DFT results

Ti5Sn3 (space group P63/mcm), Al substituting for Sn, 1 in 12 by hybrid DFT (HSE06) -> density of electronic states g(E) within roughly 0.4 eV on either side of the Fermi level 0.503 states/eV per atom
Au2Cu8Si (space group No. 12) by DFT (r2SCAN) -> density of electronic states g(E) within roughly 0.4 eV on either side of the Fermi level 0.294 states/eV per atom
Ta2MoSi2C5 (space group P3m1), neutral Ta-on-Mo antisite, 40-atom cell by MGGAC -> density of electronic states g(E) within roughly 0.4 eV on either side of the Fermi level 0.393 states/eV per atom
Ca3La3Pd4 (space group C2), Li substituting for Pd (site 1 of 3), 1 in 12 by AM05 -> density of electronic states g(E) within roughly 0.4 eV on either side of the Fermi level 0.800 states/eV per atom
P-Ti3AlC by DFT (LDA) -> density of electronic states g(E) within roughly 0.4 eV on either side of the Fermi level 0.634 states/eV per atom
Nb2SSeTe2 (space group No. 156), neutral antisite selenium on the tellurium sublattice (Se(Te)) (site 1 of 2), cell size N_atoms = 24 by r²SCAN+rVV10 (remark: doubtful: the cells may differ in a second way, such as a distortion that only some of them made, so their differences needn't come from the stated change) -> density of electronic states g(E) within roughly 0.4 eV on either side of the Fermi level 0.597 states/eV per atom
Sc2Ti2Sn2O (space group No. 139), fluorine substitutional on oxygen (F(O)), site fraction 1/5 by hybrid DFT (HSE06) (remark: doubtful: the cells may differ in a second way, such as a distortion that only some of them made, so their differences needn't come from the stated change) -> density of electronic states g(E) within roughly 0.4 eV on either side of the Fermi level 0.606 states/eV per atom
BaPtBiO6 (space group No. 149), sulfur substitutional on oxygen (S(O)), site fraction 1/18 by DFT (PBEsol) -> density of electronic states g(E) within roughly 0.4 eV on either side of the Fermi level 0.582 states/eV per atom
Ti8N4O (space group No. 115), neutral titanium vacancy defect (Vac(Ti)) (next to 3 N), cell size N_atoms = 26 by DFT (PBEsol) -> density of electronic states g(E) within roughly 0.4 eV on either side of the Fermi level 0.578 states/eV per atom
HfZrCGe (space group No. 187) by r²SCAN+SOC -> density of electronic states g(E) within roughly 0.4 eV on either side of the Fermi level 0.357 states/eV per atom
Ca3Zn2Ga9 (space group No. 12), indium substitutional on gallium (In(Ga)) (12-fold site), site fraction 1/18 by SCAN+rVV10 -> density of electronic states g(E) within roughly 0.4 eV on either side of the Fermi level 0.317 states/eV per atom
copper(III) fluoride (space group No. 204), neutral fluorine self-interstitial (F(i)), cell size N_atoms = 32 by HSEsol (remark: doubtful: the cells may be in different spin or electronic states, so their differences needn't come from the stated change) -> density of electronic states g(E) within roughly 0.4 eV on either side of the Fermi level 0.273 states/eV per atom
NbW3S6Se2 (space group No. 156), neutral niobium vacancy defect (Vac(Nb)), cell size N_atoms = 48 by GFN1-xTB (tight binding) -> density of electronic states g(E) within roughly 0.4 eV on either side of the Fermi level 0.232 states/eV per atom
corundum-type Ti2O3 (space group R-3c), Re substituting for Ti, 1 in 16 by r²SCAN+D3(BJ) -> density of electronic states g(E) within roughly 0.4 eV on either side of the Fermi level 0.450 states/eV per atom
CuAgSb2 (space group No. 6) by DFT (PBEsol) -> density of electronic states g(E) within roughly 0.4 eV on either side of the Fermi level 0.438 states/eV per atom, energy relative to the composition-weighted average of AgSb and CuSb in their Cmcm forms 29.48 meV per atom
Hf9In2Ga25 (space group No. 12), short dopant–dopant distance by HSE03 -> density of electronic states g(E) within roughly 0.4 eV on either side of the Fermi level 0.233 states/eV per atom
UFeAs2 (space group No. 129), cobalt substitutional on iron (Co(Fe)), 12.5% Co doping by DFT (PBEsol) -> density of electronic states g(E) within roughly 0.4 eV on either side of the Fermi level 1.625 states/eV per atom, DOS spin polarization near EF 14.81 %
Zr4NiCu (space group No. 97), tantalum substitutional on zirconium (Ta(Zr)), site fraction 1/16 by hybrid DFT (HSE06) (remark: doubtful: the cells may differ in a second way, such as a distortion that only some of them made, so their differences needn't come from the stated change) -> density of electronic states g(E) within roughly 0.4 eV on either side of the Fermi level 0.784 states/eV per atom
Au3In4 (space group No. 220), mercury substitutional on gold (Hg(Au)), site fraction 1/12 by DFT (r2SCAN) -> density of electronic states g(E) within roughly 0.4 eV on either side of the Fermi level 0.308 states/eV per atom
W2N3 (space group P63/mmc), F substituting for N (6-fold site), 16.7% F by r²SCAN+D3(BJ) -> density of electronic states g(E) within roughly 0.4 eV on either side of the Fermi level 0.455 states/eV per atom
MnNi2Al4 (space group No. 166), silver substitutional on nickel (Ag(Ni)), site fraction 1/8 by HISS (remark: doubtful: the cells may be in different spin or electronic states, so their differences needn't come from the stated change) -> density of electronic states g(E) within roughly 0.4 eV on either side of the Fermi level 0.192 states/eV per atom, DOS spin polarization near EF 15.35 %, cell spin magnetic moment 10.91 μ_B
hafnium disilicide (space group No. 15), lead substitutional on silicon (Pb(Si)) (next to 6 Hf and 2 Si), site fraction 1/20 by AM05 -> density of electronic states g(E) within roughly 0.4 eV on either side of the Fermi level 0.288 states/eV per atom
Mg4NbRh5 (space group No. 123), vanadium substitutional on niobium, site fraction 1/4 by DFT (PBEsol) -> density of electronic states g(E) within roughly 0.4 eV on either side of the Fermi level 0.655 states/eV per atom, DOS spin polarization near EF 6.95 %, cell spin magnetic moment 0.807 μ_B, largest on-site spin moment 0.660 μ_B
ScMnAsO (space group No. 129) by DFT (LDA) -> density of electronic states g(E) within roughly 0.4 eV on either side of the Fermi level 0.427 states/eV per atom, DOS spin polarization near EF -15.45 %, largest on-site spin moment 1.576 μ_B
Sr3MnN3 (space group P63/m), B substituting for N, 1 in 12 by hybrid DFT (HSE06) (remark: doubtful: the run may have ended in a false, metastable or unconverged electronic or spin state) -> density of electronic states g(E) within roughly 0.4 eV on either side of the Fermi level 0.090 states/eV per atom, DOS spin polarization near EF 59.91 %
Mo4Fe3 (space group No. 65), neutral molybdenum vacancy defect (Vac(Mo)) (15-fold site), cell size N_atoms = 42 by hybrid DFT (HSE06) -> density of electronic states g(E) within roughly 0.4 eV on either side of the Fermi level 0.596 states/eV per atom, cell spin magnetic moment 0.001 μ_B, largest on-site spin moment 2.932 μ_B
ZrMoSi (space group Pnma) by DFT (r2SCAN) -> density of electronic states g(E) within roughly 0.4 eV on either side of the Fermi level 0.436 states/eV per atom
Pd2Ag7 (space group No. 189), indium substitutional on silver (In(Ag)) (13-fold site), site fraction 1/21 by r²SCAN+rVV10 -> density of electronic states g(E) within roughly 0.4 eV on either side of the Fermi level 0.306 states/eV per atom
SnGe9 (space group No. 8), indium substitutional on germanium (In(Ge)) (site 4 of 5), site fraction 1/27 by WC -> density of electronic states g(E) within roughly 0.4 eV on either side of the Fermi level 0.139 states/eV per atom
BaAu2GaGe (space group No. 67), indium substitutional on gallium (In(Ga)), site fraction 1/6 by DFT (r2SCAN) -> density of electronic states g(E) within roughly 0.4 eV on either side of the Fermi level 0.470 states/eV per atom
Nb3Te4 (space group No. 176) by rev-vdW-DF2 -> density of electronic states g(E) within roughly 0.4 eV on either side of the Fermi level 0.474 states/eV per atom
Fe2Pd5Au (space group Pbam), neutral Pd-on-Au antisite, 32-atom cell by r²SCAN+rVV10 -> density of electronic states g(E) within roughly 0.4 eV on either side of the Fermi level 0.732 states/eV per atom, DOS spin polarization near EF -56.07 %, cell spin magnetic moment 34.79 μ_B, largest on-site spin moment 3.613 μ_B